Calculated properties

According to r²SCAN+rVV10, a CuInP2S6-type monolayer of CuInP2Se6 at the transition state of uniform reversal with its dipole opposite to the polar form's (the polar form is taken with its dipole pointing up, in an applied vertical field D/ε0, positive upward, atoms held fixed) (remark: not checked against measurements) has an energy relative to its polar form at -2 V/nm of 100.78 meV per 10-atom cell, an energy relative to its polar form at -1 V/nm of 107.91 meV per 10-atom cell, an energy relative to its polar form at -0.4 V/nm of 112.27 meV per 10-atom cell, an energy relative to its polar form at 0 V/nm of 115.20 meV per 10-atom cell, an energy relative to its polar form at 0.4 V/nm of 118.17 meV per 10-atom cell and an energy relative to its polar form at 1 V/nm of 122.65 meV per 10-atom cell.